First-principles data

Task: estimate the r2SCAN+rVV10//rev-vdW-DF2 result for the reaction Al(Me-amd)(CH3)2* → Al(CH3)2* + Me-amd* on Ru(0001) (Me-amd: N,N'-dimethylacetamidinate) (remark: this method puts whole depositions too far uphill; a bond is so stretched that an adsorbate may be little more than its pieces).
Answer: reaction energy (each species adsorbed separately) 0.21 eV

Q: What does RPBE//rev-vdW-DF2 give for the Mo(110) surface reaction step Al(CH3)2(s) + MoOCl4(s) → Al(CH3)2Cl(s) + MoOCl3(s), with (s) denoting an adsorbed surface species (remark: this method puts whole depositions too far uphill)?
A: The reaction energy (each species adsorbed separately) is -0.37 eV.